Calculated properties

At the LAK on r2SCAN geometries level, an In atom (neighbours O at 2.04, 2.10, 2.10, 2.25 and 2.37 Å; nearest metal Ga at 2.97 Å; 2.33 Å from the defect) at an O vacancy (charge +1; the missing O was bonded to 1 In and 2 Ga; nearest metals Ga at 1.8 Å, Ga at 1.8 Å, In at 2.3 Å, Zn at 3.1 Å and Ga at 3.4 Å) in amorphous In-Ga-Zn-O (In:Ga:Zn = 1:1:2) (remark: a learned potential made the glass; this form is never the stable one in HSE06) shows a net s spin on the atom (in its PAW sphere) of -0.002 electrons, a net p spin on the atom (in its PAW sphere) of 0.001 electrons and a net d spin on the atom (in its PAW sphere) of 0.006 electrons.
At the LAK on r2SCAN geometries level, a Ga atom (neighbours O at 1.89, 1.90 and 1.91 Å; nearest metal Zn at 3.02 Å; 1.78 Å from the defect) with the most spin in its sphere at an O vacancy (charge +1; the missing O was bonded to 3 In and 1 Ga; nearest metals Ga at 1.8 Å, In at 2.4 Å, In at 2.4 Å, In at 2.5 Å and Ga at 3.6 Å) in amorphous In-Ga-Zn oxide (In:Ga:Zn = 2:1:2) (remark: a learned potential made the glass; this form is never the stable one in HSE06) shows a net s spin on the atom (in its PAW sphere) of 0.124 electrons, a net p spin on the atom (in its PAW sphere) of 0.112 electrons and a net d spin on the atom (in its PAW sphere) of 0.001 electrons.
According to HSE06 on r2SCAN geometries, an In atom (neighbours O at 2.10, 2.15, 2.15, 2.16, 2.28 and 2.31 Å; nearest metal Zn at 2.99 Å; 3.07 Å from the defect) at interstitial H (charge 0; as H on metal; nearest metals Zn at 1.7 Å, Zn at 1.8 Å, In at 3.0 Å, In at 3.1 Å and Zn at 3.2 Å) in a-In-Zn-O (cation ratio In:Zn = 1:1) (remark: a learned potential made the glass; the structure isn't a minimum in HSE06; this form is never the stable one in HSE06) has a net s spin on the atom (in its PAW sphere) of -0.002 electrons, a net p spin on the atom (in its PAW sphere) of -0.002 electrons and a net d spin on the atom (in its PAW sphere) of 0.000 electrons.
According to DFT (r2SCAN), an O atom (neighbours Ga at 1.90 Å (which has 4 O), In at 2.14 Å (5 O), In at 2.19 Å (6 O); 3.43 Å from the defect) at an O vacancy (charge +1; the missing O was bonded to 1 In, 1 Ga and 2 Zn; nearest metals Ga at 1.9 Å, Zn at 2.2 Å, Zn at 2.2 Å, In at 2.4 Å and In at 3.5 Å) in amorphous In-Ga-Zn-O (In:Ga:Zn = 3:2:1) (remark: a learned potential made the glass; it may ionize in a larger cell; this form is never the stable one in HSE06) has a net s spin on the atom (in its PAW sphere) of 0.008 electrons and a net p spin on the atom (in its PAW sphere) of 0.072 electrons.